First-principles data

| Compound | Case | Method | Remark | Intrinsic activation energy of the surface step, from the adsorbed reactant [eV] |
|---|---|---|---|---|
| the reaction MoN(CO)* → MoN* + CO* on Mo(110) | - | r2SCAN+rVV10//rev-vdW-DF2 | the same calculation in rev-vdW-DF2 missed its lab check; the saddle is mainly another motion than the bond's breaking; the top lies below the separated reactants or products | 0.51 |
| the reaction Ru(dmbd)(CO)2* → Ru(dmbd)(CO)* + CO* on Ru(10-15) | dmbd: 2,3-dimethylbutadiene | rev-vdW-DF2 | this method missed its lab check; a bond is so stretched that an adsorbate may be little more than its pieces; the barrier may be far too high, as the path may not begin at the reactant's lowest pose; the path may not begin at the reactant's pose | 0.48 |